Computed values

Nb6VW2 (C2/m) by r2SCAN => nearest neighbours (V–W) 2.71 Å, nearest neighbours (Nb–Nb) 2.72 Å, nearest neighbours (Nb–W) 2.76 Å
TlCuHg2F8 (P-1) by r2SCAN => nearest neighbours (Cu–F) 1.89 Å, nearest neighbours (Hg–F) 2.26 Å, nearest neighbours (Tl–F) 2.30 Å
BiBr11 (P-1) by r2SCAN+rVV10 => nearest neighbours (Br–Br) 2.50 Å, nearest neighbours (Bi–Br) 2.80 Å
Na2CeTiSe4 (P2/m) by r2SCAN => nearest neighbours (Ti–Se) 2.65 Å, nearest neighbours (Ce–Se) 2.91 Å, nearest neighbours (Na–Se) 2.93 Å
(C4H10N2)(C6H6O2) (P-1) by r2SCAN+rVV10 => nearest neighbours (H–N) 1.02 Å, nearest neighbours (H–O) 1.03 Å, nearest neighbours (C–H) 1.08 Å, nearest neighbours (C–O) 1.35 Å
NaIn(TeO3)2 (Pbca) by r2SCAN => nearest neighbours (Te–O) 1.85 Å, nearest neighbours (In–O) 2.12 Å, nearest neighbours (Na–O) 2.43 Å
Sr2CuAu3Zn4 (P-4m2) by r2SCAN => nearest neighbours (Au–Zn) 2.54 Å, nearest neighbours (Cu–Zn) 2.54 Å, nearest neighbours (Sr–Cu) 3.34 Å
RbBiH2F8 (P-1) by r2SCAN+rVV10 => nearest neighbours (H–F) 0.95 Å, nearest neighbours (Bi–F) 1.98 Å, nearest neighbours (Rb–F) 2.80 Å
FrReCl6 (C2/c) by r2SCAN+rVV10 => nearest neighbours (Re–Cl) 2.31 Å, nearest neighbours (Fr–Cl) 3.57 Å
Sc4FeSb (C2/c) by r2SCAN => nearest neighbours (Sc–Fe) 2.66 Å, nearest neighbours (Sc–Sb) 3.02 Å
Ba2NpTaO6 (C2/m) by r2SCAN => nearest neighbours (Ta–O) 2.00 Å, nearest neighbours (Np–O) 2.33 Å, nearest neighbours (Ba–O) 2.75 Å
HgNpSnBr6 (P312) by r2SCAN+rVV10 => nearest neighbours (Np–Br) 2.78 Å, nearest neighbours (Sn–Br) 2.96 Å, nearest neighbours (Hg–Br) 3.42 Å
antiperovskite Ni3PdN by r2SCAN => nearest neighbours (Ni–N) 1.88 Å, nearest neighbours (Ni–Pd) 2.66 Å
TlFeC3O4N (P2_13) by r2SCAN => nearest neighbours (C–O) 1.16 Å, nearest neighbours (O–N) 1.18 Å, nearest neighbours (Fe–N) 1.64 Å, nearest neighbours (Tl–O) 3.01 Å
CaGe3 (R-3m) by r2SCAN => nearest neighbours (Ge–Ge) 2.61 Å, nearest neighbours (Ca–Ge) 3.14 Å
Cu2In2O5 (P2/c) by r2SCAN+U => nearest neighbours (Cu–O) 1.92 Å, nearest neighbours (In–O) 2.13 Å